First-principles data

[Cu(CN)(H2O)3] in aqueous solution, roughly tetrahedral, singlet, ligand bound by 1 C; ligand, in any protonation state: cyanide
functional: B3LYP-D4/C-PCM with 12 explicit outer waters
Cu–C(ligand) distance (mean): 1.881 Å
Cu–water bond distance (avg.): 2.198 Å
hydrogen-bond number NHB (donor: solute, acceptor: outer waters): 6
number of solute–outer water hydrogen bonds with the solute as acceptor: 5